HSE06 on r2SCAN geometries gives a Ga atom (bonded to 4 O; 3.14 Å from the defect) at an O vacancy holding one H (charge -1; as H on metal; the missing O was bonded to 2 Ga and 1 Zn; nearest metals Ga at 1.3 Å, Ga at 2.0 Å, Zn at 2.1 Å, Ga at 3.1 Å and Ga at 3.3 Å) in amorphous GaZnO_x (Ga/Zn = 2/1) (remark: such values missed their lab check; a learned potential made the glass; metals trap two of the electrons, and in HSE06 such forms are almost never as stable as charge +1) a quadrupole coupling C_Q of ⁷¹Ga of -8.6 MHz. rev-vdW-DF2//r2SCAN+rVV10 predicts that the etch step (*O)3Si(CH3) + HF(g) + NH3(g) → (*O)3SiF + CH4(g) + NH3(g) (HF replacing CH3, with NH3 as the proton's relay) on amorphous SiO$_2$ surface bearing 4.1 Si-CH$_3$ groups per square nanometer (reaction site: Si, initial bonds to O: 1.61, 1.64 and 1.66 Å, to C: 1.84 Å, bond broken: 1.84 Å, cell area: 1.45 nm²) (remark: r2SCAN+rVV10 missed its lab check on barriers; a higher saddle may lie on the way; may include the release of crowding strain; one patch of a glass that a learned potential made; one site of one small amorphous model; the saddle covers only a later part of the step; the saddle covers only part of the step) has a reverse barrier (from the adsorbed products) of 2.44 eV.